{"formula": "K2Si2O5", "sg": "I41/a", "measured": "K2Si2O5 (phase not stated): formation enthalpy = -2508.7 kJ/mol (298 K)", "xc": "PBE+D3(BJ)", "remark": "doubtful: it includes the strain energy of another functional's geometry", "ΔE_f [eV atom⁻¹]": -2.6}